DFT results

We ran transition-state theory on rev-vdW-DF2//r2SCAN+rVV10 (no better than guessing on published processes) on the initial uptake of tricarbonyl(trimethylenemethane)ruthenium after the inhibitor aniline (100 Pa; a layer with a one-molecule gap in each cell wherever it stays) on bare Ru(0001) vs. a-Ta₂O₅ (4.7 OH/nm²) (precursor at 10 Pa) (remark: this method missed its lab check on sticking probabilities; first steps on ideal surfaces, not a film's selectivity; one patch of a glass that a learned potential made; the limits are for a further step that takes 1 s or no time; the slab has a lower form; this approach missed its lab check on selectivity; uptake on Ru(0001) may be too high; uptake on Ta2O5 may be too low) and found that its lower limit of log10 of the uptake rate on Ru(0001) over that on Ta2O5 (150 °C) is 13.7, its lower limit of log10 of the uptake rate on Ru(0001) over that on Ta2O5 (250 °C) is 12.1, its lower limit of log10 of the uptake rate on Ru(0001) over that on Ta2O5 (350 °C) is 11.0, its upper limit of log10 of the uptake rate on Ru(0001) over that on Ta2O5 (150 °C) is 15.8, its upper limit of log10 of the uptake rate on Ru(0001) over that on Ta2O5 (250 °C) is 16.2 and its upper limit of log10 of the uptake rate on Ru(0001) over that on Ta2O5 (350 °C) is 16.5.